compound & space group & method & VB1–VB2 splitting [eV] \\
\hline
Na3AsBr6 & P2_1/c & r2SCAN+rVV10 & 0.00 \\
Rb2Zn5P4 & Cmcm & DFT-r2SCAN & 0.00 \\